Al₃B₅N₅P₃ [Cm], sheet, 2-layer slab | HSE06+D3(BJ) (remark: doubtful) | VBM depth below vacuum: 5.29 eV
Sn2NiF6 [P-3], sheet, 1 layer | PBEsol+SOC | VBM depth below vacuum: 6.47 eV
Mg2SeTe [P4/mmm], (110) surface, 17.1 Å film | r2SCAN meta-GGA | VBM depth below vacuum: 5.38 eV
MgTlO6I [P312], (11-20) surface, 7.8 Å film | optPBE-vdW | VBM depth below vacuum: 7.50 eV
La₂SnI₂ [P3̄m1], sheet, 1 layer thick | rVV10 | VBM depth below vacuum: 4.56 eV
MgHg₂Zn₂Te₅ [R3m], (112̄0)-oriented surface, film thickness 6.7 Å | GGA-PBEsol | VBM depth below vacuum: 5.18 eV
Ca2CdI6 [C2/m], sheet, 1 layer | rVV10 | VBM depth below vacuum: 6.64 eV
InGa₃Al₂N₆ [P31m], (101̄0)-oriented surface, film thickness 4.8 Å | N12-SX | VBM depth below vacuum: 6.20 eV
MgHgS₂ [Cm], (010)-oriented surface, film thickness 9.4 Å | DFT-LDA (remark: doubtful: the cell's symmetry or starting geometry may have kept it from a lower structure) | VBM depth below vacuum: 6.01 eV
In₂PSb [Ima2], (010)-oriented surface, film thickness 11.0 Å | HISS+SOC | VBM depth below vacuum: 5.12 eV
osmium ditelluride (OsTe₂) [Pnnm], (010)-oriented surface, film thickness 16.0 Å | r2SCAN meta-GGA | VBM depth below vacuum: 4.84 eV
TeSe₂, phosphorus-on-selenium substitution (P_Se) in a sheet, 1 in every 24 substituted | HISS | VBM depth below vacuum: 6.12 eV
Ni₂PtF₈ [C2/m], (110)-oriented surface, film thickness 10.8 Å | r2SCAN+rVV10 (remark: not the ground state) | VBM depth below vacuum: 6.92 eV
AsSe₂ [C2/m], sheet, 2-layer slab | vdW-DF2 | VBM depth below vacuum: 5.28 eV
PtTeSe4 [C2/m], sheet, 3 layers | EV93 | VBM depth below vacuum: 4.66 eV
RbLi₂F₃ [I4/mmm], (100)-oriented surface, film thickness 3.8 Å | r2SCAN meta-GGA | VBM depth below vacuum: 7.22 eV
KNaPdSe₂ [Cmc2₁], (110)-oriented surface, film thickness 3.6 Å | WC | VBM depth below vacuum: 3.28 eV
In₃Al₂P₄As [Imm2], (100)-oriented surface, film thickness 8.1 Å | r2SCAN meta-GGA | VBM depth below vacuum: 5.54 eV
Pt₂Se₃Te [C2/m], sheet, 1 layer thick | DFT-LDA | VBM depth below vacuum: 5.29 eV
AgS₂ [Fmmm], sheet, 2-layer slab | HSE06+D3(BJ) | VBM depth below vacuum: 5.67 eV
HgTlCl [P4/nmm], (100)-oriented surface, film thickness 4.4 Å | HSE06 hybrid DFT | VBM depth below vacuum: 6.06 eV
Ga₃BN₂P₂ [P3m1], (112̄0)-oriented surface, film thickness 6.7 Å | HSE06 hybrid DFT | VBM depth below vacuum: 5.72 eV
Cu₂CoBr₄ [I4̄2m], (101)-oriented surface, film thickness 9.9 Å | GGA-PBEsol | VBM depth below vacuum: 5.39 eV
MgCu2GeSe4 [I-42m], (100) surface, 14.3 Å film | PBEsol+D3 | VBM depth below vacuum: 5.67 eV